Calculated properties

Calculations on Mg3Hf2Zr2 intermetallic (Cmmm, #65) with r2SCAN yield a principal component of the electric field gradient at the hafnium site of 4.87 ×10²¹ V/m², a η_Q(Hf) of 0.71, a Hf quadrupolar coupling magnitude of 397 MHz, a Hf NQR frequency ν_NQR (highest line) of 80.5 MHz, a principal component of the electric field gradient at the zirconium site of -2.09 ×10²¹ V/m² and a η_Q(Zr) of 0.94.
Calculations on Cu3SnBr2F6 (C2/m) with HSE06 yield a theoretical energy gap of 0.31 eV.